Simulation summary

| crystal | space group | system | functional | remark | result |
|---|---|---|---|---|---|
| W₂TiVO₈ | Pmmm, No. 47 | (001)-plane biaxial strain: +3%, cell clamped out of plane | DFT-PBE | doubtful | ⟨dNN⟩ 2.016 angstrom; min. Ti–1NN distance 2.030 angstrom; maximum first-shell Ti–neighbour separation r_max 2.036 angstrom |
| WMo₃SeTe₇ | - | isolated sheet, +1.5% in-plane biaxial strain | DFT-PBEsol | - | ⟨dNN⟩ 2.699 angstrom; thickness d from the bottommost to the topmost atom 10.55 angstrom; min. Mo–1NN distance 2.608 angstrom; maximum first-shell Mo–neighbour separation r_max 2.958 angstrom |
| TiPdSi2 | Pmn21 | +3% uniaxial strain along [100], other dimensions held | DFT-PBE | - | ⟨dNN⟩ 2.571 angstrom; min. Ti–1NN distance 2.617 angstrom; maximum first-shell Ti–neighbour separation r_max 3.392 angstrom |
| Ga₃Al₃N₄P₂ | Cm, No. 8 | (001)-plane biaxial strain: -3.6%, cell clamped out of plane | DFT-PBEsol | - | ⟨dNN⟩ 1.951 angstrom; min. Al–1NN distance 1.851 angstrom; maximum first-shell Al–neighbour separation r_max 1.940 angstrom |
| ZnV₂O₄ | I4₁/amd, No. 141 | +2.4% axial strain along [110] at fixed cross-section | DFT-PBE | - | ⟨dNN⟩ 1.999 angstrom; min. V–1NN distance 2.023 angstrom; maximum first-shell V–neighbour separation r_max 2.052 angstrom |
| Si₆GeSn₅ | Cm, No. 8 | strained +6.75% in shear between [010] and [001] | DFT-PBEsol | - | ⟨dNN⟩ 2.461 angstrom; min. Sn–1NN distance 2.570 angstrom; maximum first-shell Sn–neighbour separation r_max 2.838 angstrom |
| NbWAl10 | P312 | +3% biaxial strain in the (0001) plane, other dimensions held | DFT (r2SCAN) | - | ⟨dNN⟩ 2.777 angstrom; min. W–1NN distance 2.760 angstrom; maximum first-shell W–neighbour separation r_max 2.918 angstrom |
| Hf₂Zr₂NbC₃N₂ | Imm2, No. 44 | (100)-plane biaxial strain: -4.5%, cell clamped out of plane | DFT (r2SCAN) | - | ⟨dNN⟩ 2.182 angstrom; min. N–1NN distance 2.182 angstrom; maximum first-shell N–neighbour separation r_max 2.283 angstrom |
| Ti₃WC₄ | Pm-3m, No. 221 | in the V₃WC₄ lattice | DFT-PBEsol | - | ⟨dNN⟩ 2.094 angstrom; Ti-site bond length averaged over the 6 nearest neighbours 2.094 angstrom |
| CaMgSi | P4/nmm | on the lattice of BaMgSi | DFT-PBEsol | - | ⟨dNN⟩ 3.045 angstrom; Ca-site bond length averaged over the 9 nearest neighbours 3.424 angstrom |
| cadmium selenide | - | isolated sheet | DFT-PBEsol | - | ⟨dNN⟩ 2.731 angstrom; thickness d from the bottommost to the topmost atom 3.239 angstrom; a 3.862 angstrom; Cd-site bond length averaged over the 5 nearest neighbours 2.768 angstrom |
| zirconium silicate | Cmmm, No. 65 | in the TiSiO₄ lattice | DFT-PBE | - | ⟨dNN⟩ 1.794 angstrom; Zr-site bond length averaged over the 6 nearest neighbours 2.016 angstrom |
| MnFe₂Pt₂Ni₇ | Pmmm, No. 47 | +2% axial strain along [001] at fixed cross-section | DFT-PBE | - | ⟨dNN⟩ 2.555 angstrom; min. Ni–1NN distance 2.525 angstrom; maximum first-shell Ni–neighbour separation r_max 2.680 angstrom |
| ordered Ge₀.₂Si₀.₈C | R3m, No. 160 | in the SnSi₄C₅ lattice | DFT-PBE | - | ⟨dNN⟩ 1.950 angstrom; Ge-site bond length averaged over the 4 nearest neighbours 2.002 angstrom |
| Ba2Zr2N3F3 | P4mm | -1.5% biaxial strain in the (001) plane, other dimensions held | DFT-PBE | - | ⟨dNN⟩ 2.244 angstrom; min. N–1NN distance 1.913 angstrom; maximum first-shell N–neighbour separation r_max 2.153 angstrom |
| CsTlF₂ | P4/mmm, No. 123 | in the CsKF₂ lattice | DFT-PBEsol | - | ⟨dNN⟩ 2.847 angstrom; Tl-site bond length averaged over the 6 nearest neighbours 2.854 angstrom |